First-principles data

PET-OMat-S (machine-learned potential) predicts that Cr1 N3 Nb1 Ti1 in P-3m1 (P-3m1 site ordering, fraction of unlike pairs = 33%) has a transverse speed of sound in a polycrystal of 4.272 km/s and an elastic Debye temperature of 663.4 K.